Calculated properties

DFT (r2SCAN) predicts that Ag2Al3 [P-1] has a mean Bader basin volume (Ag) of 20.1 Å³ and a mean Bader basin volume (Al) of 14.0 Å³.
DFT (r2SCAN) gives TiZrCS [P-3m1] a mean Bader basin volume (Zr) of 12.3 Å³, a mean Bader basin volume (Ti) of 9.1 Å³, a mean Bader basin volume (C) of 14.3 Å³ and a mean Bader basin volume (S) of 20.3 Å³.
r²SCAN+rVV10 gives C32H28Cu2N4O12 [P-1] a mean Bader basin volume (N) of 11.6 Å³, a mean Bader basin volume (H) of 5.5 Å³, a mean Bader basin volume (Cu) of 10.7 Å³, a mean Bader basin volume (C) of 9.1 Å³ and a mean Bader basin volume (O) of 16.0 Å³.
r²SCAN+U predicts that Sr2MnP3O11 [P21/c] has a mean Bader basin volume (Sr) of 17.1 Å³, a mean Bader basin volume (Mn) of 8.1 Å³, a mean Bader basin volume (P) of 2.8 Å³ and a mean Bader basin volume (O) of 15.0 Å³.
DFT (r2SCAN) gives LaBi6O4(PO4)4 [P-1] a mean Bader basin volume (La) of 17.9 Å³, a mean Bader basin volume (Bi) of 18.9 Å³, a mean Bader basin volume (P) of 2.8 Å³ and a mean Bader basin volume (O) of 14.5 Å³.
DFT (r2SCAN) gives GaCo9V2 [P4/mmm] a mean Bader basin volume (V) of 9.1 Å³, a mean Bader basin volume (Co) of 11.4 Å³ and a mean Bader basin volume (Ga) of 11.3 Å³.
DFT (r2SCAN) predicts that Zn2PtMg4 [R-3m] has a mean Bader basin volume (Mg) of 7.0 Å³, a mean Bader basin volume (Pt) of 34.5 Å³ and a mean Bader basin volume (Zn) of 32.7 Å³.
r²SCAN+rVV10 predicts that C6H12N2O5S [P-1] has a mean Bader basin volume (C) of 9.6 Å³, a mean Bader basin volume (H) of 3.7 Å³, a mean Bader basin volume (O) of 16.5 Å³, a mean Bader basin volume (N) of 12.5 Å³ and a mean Bader basin volume (S) of 3.5 Å³.
r²SCAN+U predicts that Pu7GeBr12 [R-3] has a mean Bader basin volume (Pu) of 24.5 Å³, a mean Bader basin volume (Ge) of 34.3 Å³ and a mean Bader basin volume (Br) of 41.6 Å³.
r²SCAN+rVV10 gives MoO8N2 [P21/c] a mean Bader basin volume (Mo) of 8.9 Å³, a mean Bader basin volume (N) of 5.6 Å³ and a mean Bader basin volume (O) of 14.9 Å³.
r²SCAN+rVV10 predicts that C2H5O6P [P21/c] has a mean Bader basin volume (C) of 6.5 Å³, a mean Bader basin volume (H) of 2.9 Å³, a mean Bader basin volume (P) of 2.8 Å³ and a mean Bader basin volume (O) of 16.5 Å³.
DFT (r2SCAN) gives SnIr2Mg2 [Immm] a mean Bader basin volume (Mg) of 5.9 Å³, a mean Bader basin volume (Ir) of 29.2 Å³ and a mean Bader basin volume (Sn) of 20.6 Å³.
r²SCAN+rVV10 predicts that CsAgMnTe3 [P21/m] has a mean Bader basin volume (Cs) of 38.0 Å³, a mean Bader basin volume (Ag) of 21.0 Å³, a mean Bader basin volume (Mn) of 12.8 Å³ and a mean Bader basin volume (Te) of 39.3 Å³.
DFT (r2SCAN) gives InAuAg [P4/nmm] a mean Bader basin volume (Ag) of 19.0 Å³, a mean Bader basin volume (Au) of 21.5 Å³ and a mean Bader basin volume (In) of 17.7 Å³.
r²SCAN+rVV10 gives EuLiCs2Br6 [Fm-3m] a mean Bader basin volume (Cs) of 39.3 Å³, a mean Bader basin volume (Li) of 3.8 Å³, a mean Bader basin volume (Eu) of 17.6 Å³ and a mean Bader basin volume (Br) of 39.4 Å³.
r²SCAN+rVV10 gives Pb2Cs2Te2Se [C2/m] a mean Bader basin volume (Cs) of 41.9 Å³, a mean Bader basin volume (Pb) of 32.9 Å³, a mean Bader basin volume (Te) of 55.5 Å³ and a mean Bader basin volume (Se) of 41.8 Å³.
r²SCAN+rVV10 gives InAuSe2 [P42/m] a mean Bader basin volume (Au) of 32.1 Å³, a mean Bader basin volume (In) of 19.1 Å³ and a mean Bader basin volume (Se) of 34.3 Å³.
DFT (r2SCAN) gives Sc11Pt4Au9 [Cmmm] a mean Bader basin volume (Sc) of 10.7 Å³, a mean Bader basin volume (Pt) of 24.1 Å³ and a mean Bader basin volume (Au) of 26.5 Å³.
DFT (r2SCAN) gives Mn3NiPd12 [P4/mmm] a mean Bader basin volume (Mn) of 10.8 Å³, a mean Bader basin volume (Ni) of 11.2 Å³ and a mean Bader basin volume (Pd) of 15.9 Å³.
r²SCAN+rVV10 gives C9H6Br3F6N3O4S2 [P-1] a mean Bader basin volume (F) of 15.3 Å³.
DFT (r2SCAN) gives ZrYP2 [P4/mmm] a mean Bader basin volume (Y) of 14.0 Å³, a mean Bader basin volume (Zr) of 14.6 Å³ and a mean Bader basin volume (P) of 26.6 Å³.
DFT (r2SCAN) gives KTbMo2O8 [Pbcn] a mean Bader basin volume (K) of 20.6 Å³, a mean Bader basin volume (Tb) of 13.3 Å³, a mean Bader basin volume (Mo) of 10.0 Å³ and a mean Bader basin volume (O) of 15.8 Å³.
DFT (r2SCAN) predicts that Pu2PaCa3N6 [C2/m] has a mean Bader basin volume (Ca) of 12.5 Å³, a mean Bader basin volume (Pa) of 16.7 Å³, a mean Bader basin volume (Pu) of 17.5 Å³ and a mean Bader basin volume (N) of 15.9 Å³.
DFT (r2SCAN) predicts that GdCa2O3 [P-3m1] has a mean Bader basin volume (Ca) of 11.7 Å³, a mean Bader basin volume (Gd) of 16.6 Å³ and a mean Bader basin volume (O) of 14.7 Å³.
r²SCAN+rVV10 gives Ba6Sb2AsSe [P21/c] a mean Bader basin volume (Ba) of 34.8 Å³, a mean Bader basin volume (Sb) of 65.8 Å³, a mean Bader basin volume (As) of 46.5 Å³ and a mean Bader basin volume (Se) of 43.1 Å³.
r²SCAN+rVV10 gives AgK2RbBr5 [Cmc21] a mean Bader basin volume (Rb) of 28.7 Å³, a mean Bader basin volume (K) of 22.0 Å³, a mean Bader basin volume (Ag) of 20.3 Å³ and a mean Bader basin volume (Br) of 40.0 Å³.
r²SCAN+rVV10 gives GeI3Cl [Pmn21] a mean Bader basin volume (Ge) of 15.1 Å³, a mean Bader basin volume (I) of 51.2 Å³ and a mean Bader basin volume (Cl) of 36.5 Å³.
DFT (r2SCAN) predicts that Sc6GeTe5 [C2/m] has a mean Bader basin volume (Sc) of 12.5 Å³, a mean Bader basin volume (Ge) of 32.8 Å³ and a mean Bader basin volume (Te) of 38.2 Å³.
r²SCAN+U gives Co3Cu6Y3Ba6O22 [P2/m] a mean Bader basin volume (Ba) of 21.7 Å³, a mean Bader basin volume (Y) of 11.9 Å³, a mean Bader basin volume (Cu) of 9.8 Å³, a mean Bader basin volume (Co) of 9.6 Å³ and a mean Bader basin volume (O) of 12.3 Å³.
DFT (r2SCAN) gives Fe6MnGe6 [P6/mmm] a mean Bader basin volume (Mn) of 12.4 Å³, a mean Bader basin volume (Fe) of 11.3 Å³ and a mean Bader basin volume (Ge) of 16.1 Å³.
r²SCAN+rVV10 gives AuCuBa2Sb2 [P-6m2] a mean Bader basin volume (Ba) of 27.7 Å³, a mean Bader basin volume (Cu) of 21.4 Å³, a mean Bader basin volume (Au) of 29.5 Å³ and a mean Bader basin volume (Sb) of 36.3 Å³.
r²SCAN+rVV10 gives InBiCs2Br6 [P21/c] a mean Bader basin volume (Cs) of 40.7 Å³, a mean Bader basin volume (Bi) of 22.2 Å³, a mean Bader basin volume (In) of 27.4 Å³ and a mean Bader basin volume (Br) of 42.2 Å³.